First-principles data

- zincblende ZnO, under biaxial strain of -1% in the (111) plane: PBE E(ε) − E(0) 1.803 meV atom⁻¹, average in-plane stress (tensile positive) -2.361 GPa
- Ta2GeTe [Imm2], under biaxial strain of +3% in the (010) plane: CHGNet 0.3.0 (machine-learned potential) (remark: doubtful: it relaxed to a cell whose proportions differ from the given one's by over 8%) E(ε) − E(0) 12.02 meV atom⁻¹, average in-plane stress (tensile positive) 3.022 GPa
- Hf6NiSb2 [P-62m], -0.5% biaxial strain in the (0001) plane: PET-OMat-S (machine-learned potential) E(ε) − E(0) 0.592 meV atom⁻¹, average in-plane stress (tensile positive) -0.897 GPa
- tetragonal Nb4N3, under biaxial strain of -1.6% in the (001) plane: PET-OMAD-S (machine-learned potential) E(ε) − E(0) 11.97 meV atom⁻¹, average in-plane stress (tensile positive) -10.71 GPa
- 4H-BaRuO3 [P63/mmc], +3% biaxial strain in the (0001) plane: PBEsol E(ε) − E(0) 17.13 meV atom⁻¹, average in-plane stress (tensile positive) 6.723 GPa
- Pb3Cd3S2Se4 [P4mm], under biaxial strain of -1.6% in the (110) plane: PET-OMat-S (machine-learned potential) E(ε) − E(0) 5.490 meV atom⁻¹, average in-plane stress (tensile positive) -2.155 GPa
- ordered Mg0.5Zn0.5O [R-3m], uniaxially strained by -1% along [0001]: rigid-ion Morse (force field) E(ε) − E(0) 0.818 meV atom⁻¹, uniaxial stress (tension positive) -2.806 GPa
- ordered SrHf0.5Zr0.5O3 [I4/m], (001)-plane biaxial strain: -1.5%, cell clamped out of plane: CHGNet 0.3.0 (machine-learned potential) E(ε) − E(0) 5.811 meV atom⁻¹, average in-plane stress (tensile positive) -4.793 GPa
- ordered Cd0.6Hg0.2Mg0.1Zn0.1Te [Pm], under biaxial strain of -1% in the (001) plane: PET-MAD-S 1.6 (machine-learned potential) E(ε) − E(0) 1.462 meV atom⁻¹, average in-plane stress (tensile positive) -0.695 GPa
- Sb2Te3, ultrathin sheet, in-plane strain: +3%, biaxial: PBE+D3(BJ) E(ε) − E(0) 12.95 meV atom⁻¹, mean in-plane 2D stress (positive = tensile) 2.128 N/m
- ordered RuCl2.5Br0.5 [Amm2], (001)-plane biaxial strain: +3%, cell clamped out of plane: PBE+D3(BJ) (remark: doubtful) E(ε) − E(0) 8.280 meV atom⁻¹
- ordered In0.25Al0.75N [P3m1], uniaxially strained by -1.2% along [0001]: PET-OMat-S (machine-learned potential) E(ε) − E(0) 1.688 meV atom⁻¹, uniaxial stress (tension positive) -3.593 GPa
- FeB-type YPt [Pnma], +2.4% uniaxial strain along [001]: PET-MAD-S 1.6 (machine-learned potential) E(ε) − E(0) 2.906 meV atom⁻¹, uniaxial stress (tension positive) 1.700 GPa
- anatase TiO2 [I4_1/amd], uniaxially strained by +1.2% along [001]: Buckingham (force field) E(ε) − E(0) 0.835 meV atom⁻¹, uniaxial stress (tension positive) 1.957 GPa
- ordered MgSn0.5Ge0.5O3 [Cm], under biaxial strain of -0.8% in the (100) plane: PBEsol E(ε) − E(0) 1.075 meV atom⁻¹, average in-plane stress (tensile positive) -1.581 GPa
- Al2O3 [R3m], (0001)-plane biaxial strain: +1.5%, cell clamped out of plane: LDA E(ε) − E(0) 7.515 meV atom⁻¹, average in-plane stress (tensile positive) 9.010 GPa
- GeBiSbTe4 [C2/m], under biaxial strain of +0.5% in the (010) plane: r2SCAN E(ε) − E(0) 0.406 meV atom⁻¹, average in-plane stress (tensile positive) 0.416 GPa
- GeSi5 [Pm], +2.4% shear strain between [010] and [001]: Tersoff (force field) E(ε) − E(0) 1.737 meV atom⁻¹, shear stress component 1.137 GPa
- NaZnP [P4/nmm], uniaxially strained by +3% along [001]: PBE+D3 E(ε) − E(0) 3.350 meV atom⁻¹, uniaxial stress (tension positive) 2.089 GPa
- Sn4Ge7Si [P3m1], under biaxial strain of -1.6% in the (0001) plane: PET-OMAD-S (machine-learned potential) E(ε) − E(0) 4.362 meV atom⁻¹, average in-plane stress (tensile positive) -1.698 GPa
- BaPbTeSe [R3m], uniaxially strained by -0.5% along [0001]: PBE E(ε) − E(0) 0.104 meV atom⁻¹, uniaxial stress (tension positive) -0.166 GPa
- Ta3WC4 [C2/m], under biaxial strain of -3% in the (001) plane: PET-OMAD-S (machine-learned potential) E(ε) − E(0) 37.21 meV atom⁻¹, average in-plane stress (tensile positive) -19.26 GPa
- TiSiC2 [P3m1], under biaxial strain of +1.5% in the (0001) plane: PET-OMat-S (machine-learned potential) E(ε) − E(0) 5.726 meV atom⁻¹, average in-plane stress (tensile positive) 4.950 GPa
- ordered Hf0.75Ti0.25N [Pm-3m], (111)-plane biaxial strain: +2%, cell clamped out of plane: SevenNet-0 (machine-learned potential) E(ε) − E(0) 16.66 meV atom⁻¹, average in-plane stress (tensile positive) 11.45 GPa
- WC-type NbN [P-6m2], (0001)-plane biaxial strain: -4.5%, cell clamped out of plane: PET-MAD-S 1.6 (machine-learned potential) E(ε) − E(0) 89.38 meV atom⁻¹, average in-plane stress (tensile positive) -31.61 GPa
- ordered Sn0.5Ge0.5S1.5Se0.5 [P1], (001)-plane biaxial strain: +3%, cell clamped out of plane: r2SCAN E(ε) − E(0) 4.988 meV atom⁻¹, average in-plane stress (tensile positive) 0.890 GPa
- Ag6AlSb [Pmm2], +2% uniaxial strain along [010], other dimensions held: PET-OMAD-S (machine-learned potential) E(ε) − E(0) 2.298 meV atom⁻¹, uniaxial stress (tension positive) 2.019 GPa
- Ge2BiSb3Te8 [Pm], under biaxial strain of -1.6% in the (001) plane: rev-vdW-DF2 E(ε) − E(0) 3.855 meV atom⁻¹, average in-plane stress (tensile positive) -1.178 GPa
- Fe14CoNi [Cmmm], under biaxial strain of -1.5% in the (001) plane: MACE-MPA-0 (machine-learned potential) E(ε) − E(0) 6.587 meV atom⁻¹, average in-plane stress (tensile positive) -6.076 GPa
- CuAlSSe [R3m], under biaxial strain of -2.25% in the (11-20) plane: PBEsol+D3(BJ) E(ε) − E(0) 7.476 meV atom⁻¹, average in-plane stress (tensile positive) -2.609 GPa
- rutile VO2, uniaxially strained by -1% along [001]: PET-OMat-S (machine-learned potential) (remark: doubtful: it relaxed to a cell whose proportions differ from the given one's by over 8%) E(ε) − E(0) 0.877 meV atom⁻¹, uniaxial stress (tension positive) -2.562 GPa
- MoWTe4, sheet, -0.75% biaxial strain in its plane: LDA E(ε) − E(0) 1.534 meV atom⁻¹, mean in-plane 2D stress (positive = tensile) -0.901 N/m